Calculated properties

In1 Li2 Sn1 (Pmmn) | r²SCAN | E_form -0.36 eV atom⁻¹